Computed values

[DFT-r2SCAN] N at the Σ9 (221)[1-10] symmetric tilt grain boundary in fcc Cu, most stable site, one solute atom per 0.77 nm²: distance between the nitrogen solute and its closest copper neighbor = 1.98 Å, q_Bader of the N solute = -1.20 e, Voronoi volume VV of solute N = 8.3 Å3